Simulation summary

| crystal | symmetry | system | theory | remark | result |
|---|---|---|---|---|---|
| orthorhombic BN | Fmm2, orthorhombic | 2D form, 4 layers | r²SCAN | - | m$_e$* 0.41 m₀ |
| monoclinic TiVSe$_2$Te$_2$ | Pm, monoclinic | - | SevenNet-l3i5 (machine-learned potential) | doubtful: it includes the strain energy of another functional's geometry | formation enthalpy -0.70 eV atom⁻¹ |
| W$_2$MoS$_6$ | - | neutral S monovacancy (next to 3 W) in a sheet, 27-atom cell | GGA-PBEsol | - | z$_{max}$ − z$_{min}$ of the atomic positions 3.235 Å; average outward breathing displacement of the defect's nearest neighbours -0.030 Å; maximum host-atom displacement 0.074 Å |
| InS | - | 2D form | HSE | - | electron affinity (EA) 4.01 eV |